First-principles data

r2SCAN+rVV10 run on a shorted capacitor of polar (Pca21) Hf0.5Zr0.5O2 (001) between TiC(110) electrodes, 8 cation planes thick, ordered alloy, rock-salt TiC strained to fit the film, single domain, polarization counted from cubic fluorite, at the interface that the polarization points toward (remark: not checked against measurements; an electrode reconstructed; an interface reacted; the film reconstructed here) finished: areal density of Zr(film)–C(electrode) contacts = 5.0 per nm², smallest interatomic separation between film-side Zr and electrode-side C = 2.23 Å, average contact length d_avg from zirconium in the film to carbon in the electrode = 2.29 Å, areal density of Hf(film)–Ti(electrode) contacts = 13.9 per nm², smallest interatomic separation between film-side Hf and electrode-side Ti = 2.86 Å, average contact length d_avg from hafnium in the film to titanium in the electrode = 3.22 Å